First-principles data

Task: estimate the r2SCAN meta-GGA result for Nb₄CTe₅ (C2/m).
Answer: real part of the relative permittivity at 633 nm 7.8 and absorptive part ε2 of the complex permittivity for 633 nm light 14

Task: estimate the r2SCAN meta-GGA result for Ti₁₁Sb₅ (I422).
Answer: Ti–Sb nearest-neighbor distance 2.67 Å and distance between nearest titanium atoms 2.67 Å

Q: What does r²SCAN+rVV10 give for Bi₂Sn₆Ru (P6̄2m)?
A: The unscreened Drude plasma frequency ħω_p is 4.23 eV, the minimum principal-axis bare plasma energy ħω_p,min is 3.83 eV, the lowest plasmon energy ħω_pl is 14.89 eV, the quasi-static Q_LSPR (−ε1/ε2) at 633 nm is 0.22, the solar absorptance of an opaque sample is 32 % and the luminous transmittance of a 10 nm thick film is 14 %.

Q: What does r2SCAN meta-GGA give for Pa2NpO6 (P-3m1)?
A: The Pa–O nearest-neighbor distance is 2.20 Å and the Np–O nearest-neighbor distance is 2.43 Å.

Task: estimate the r²SCAN+rVV10 result for GaSb (P42/mnm).
Answer: me* 0.19 m_e
Experiment gives GaSb (zincblende, F-43m) an electron mass of 0.044 m_e (300 K).

Task: estimate the r2SCAN meta-GGA result for Pt₇InGe₂Bi₂ (I4/mmm).
Answer: average Bader volume per Pt atom 20.8 Å³, average Bader volume per In atom 13.0 Å³, average Bader volume per Ge atom 16.6 Å³ and average Bader volume per Bi atom 24.1 Å³

Q: What does r2SCAN meta-GGA give for Al₁₅Au₃Cu₂La₅ (I4mm)?
A: The reflectance at 450 nm is 55 %, the reflectance at 550 nm is 57 %, the reflectance at 633 nm is 60 % and the reflectance at 650 nm is 60 %.

Q: What does r2SCAN meta-GGA give for InLa₂ (P6̄m2) (remark: metallic, and in good metals electrons carry most of the heat)?
A: The bulk/shear modulus ratio is 2.14, the speed of longitudinal sound waves is 3.19 km s⁻¹, the shear wave velocity is 1.71 km s⁻¹, the average speed of sound is 1.91 km s⁻¹, the TD is 177 K and the κph,min is 0.36 W m-1 K-1.

Task: estimate the r²SCAN+rVV10 shifted to the HSE06 gap result for Sn₂SrSe₃ (Immm).
Answer: theoretical absorption onset relative to the band gap 0.20 eV, direct-transition absorption onset at α = 10 × 10⁴ cm⁻¹ 1.29 eV, α_direct at λ = 589 nm 23 per μm and limiting efficiency of a 0.5-micrometre-thick solar cell based on the direct absorption spectrum 25.0 %

Q: What does HSE06 hybrid DFT give for Pd6InSb (P-6m2)?
A: The theoretical Eg is 0.0 eV.

Task: estimate the r²SCAN+rVV10 result for BiCl2F (Immm).
Answer: volume per atom 25 Å³ per atom

Q: What does r2SCAN meta-GGA give for H₅O₉KS₂ (P2₁/c)?
A: The electron DOS mass mde is 0.57 m_e, the conduction band effective density of states Nc at 300 K is 1.1e+19 per cm³, the energy separation to the next conduction band is 0.66 eV, the hole effective mass is 49 m_e, the m*_DOS,h is 21 m_e and the effective density of states in the valence band at 300 K is 2.5e+21 per cm³.

Task: estimate the r2SCAN meta-GGA result for AuGaAl (P42/mmc).
Answer: ωp 7.78 eV, Fermi velocity vF (rms) 12.3 ×10⁵ m/s, λ × ρ0 10.6 ×10⁻¹⁶ Ω m², ωp,min 7.59 eV, plasma frequency along the direction where it is highest 7.87 eV and ρ × λ (best axis) 10.3 ×10⁻¹⁶ Ω m²

Q: What does r2SCAN meta-GGA give for Ga₃InAg₄La₂ (P4̄m2)?
A: The average Bader charge of La is 1.58 e, the average Bader charge of Ag is -0.69 e, the average Bader charge of In is 0.07 e and the average Bader charge of Ga is -0.15 e.

Task: estimate the r2SCAN meta-GGA result for Ga₂RuMgSc₄ (R3̄m) (remark: metallic, and in good metals electrons carry most of the heat).
Answer: bulk/shear modulus ratio 2.00, speed of longitudinal sound waves 5.43 km s⁻¹, shear wave velocity 2.98 km s⁻¹, average speed of sound 3.32 km s⁻¹, TD 372 K and κph,min 0.90 W m-1 K-1

Q: What does r2SCAN meta-GGA give for ZnSc₃O (Pm3̄m)?
A: The bulk elastic modulus is 109 GPa.